Compound & Symmetry & Functional & Magnetization M [μ_B/atom] \\
\hline
arsenic monosulfide & C2/c & r2SCAN+D4 & 0.0 \\
AuNaSe$_{2}$ & P2$_{1}$/c & r2SCAN+rVV10 & 0.0 \\